DFT results

GGA-PBEsol predicts that CdCeOP (R-3m) has a volume per atom of 18.8 Å³ per atom.